Computed values

triclinic As₃P [P-1]
functional: r²SCAN+rVV10
ΔHf: 0.03 eV per atom

CdZn4S5 [R3m], on the lattice of CdZn4Se5
functional: DFT-PBEsol
lowest zone-center optical phonon frequency (negative if imaginary): 42.08 1/cm

tetragonal Cu₃ZnGa₂ [P4/mmm]
functional: DFT-r2SCAN
ΔHf: -0.03 eV per atom

monoclinic SrCa₂PbTe₃Se [Pm]
functional: DFT-PBEsol
isotropic aggregate VP: 3.658 km/s
speed of sound (shear waves, polycrystal): 2.090 km/s
Debye temperature ΘD from the average sound velocity: 218.5 K

trigonal AlB₂P₃ [P3m1]
functional: SOGGA
V/N: 14.0 A^3/atom

cubic PtAg₃ [Pm-3m], external pressure of 8 GPa
functional: DFT-HSE06
theoretical band gap: 0.00 eV

trigonal SrMgSbH [P3m1]
functional: HLE17
harmonic mean of the directional hole effective masses: 0.677 m_e

orthorhombic MgZrCo [Cmcm]
functional: r²SCAN+rVV10
ΔHf: -0.12 eV per atom

orthorhombic MoNi₅ [Cmmm]
functional: DFT-r2SCAN
compression modulus: 239 GPa

Ga3Al2Bi5 [I-4m2]
functional: DFT-PBEsol
ΔHf: 0.08 eV per atom

tetragonal LiLa₂CuO₂S₂ [P-4m2], under biaxial strain of +0.8% in the (100) plane
functional: DFT-r2SCAN
lowest zone-center optical phonon frequency (negative if imaginary): 65.15 1/cm
direction-averaged optical dielectric constant: 5.745
direction-averaged n(0): 2.397

Ba4Si2SeS7 [P1]
functional: GAM
ΔHf: -1.46 eV per atom

cubic In₈Bi₇P [F-43m]
functional: DFT-r2SCAN
theoretical band gap: 0.00 eV

trigonal ZnHgSeTe [P3m1]
functional: Stillinger-Weber (force field)
V/N: 27.9 A^3/atom

Hf2ZnGa5 [Cmmm]
functional: DFT-HSE06
D(E) averaged from about 0.4 eV below to about 0.4 eV above EF: 0.343 states/eV per atom
highest zone-center phonon frequency of the computed cell: 227.2 1/cm

monoclinic Ta₅W [C2/m]
functional: DFT-PBEsol
V/N: 17.3 A^3/atom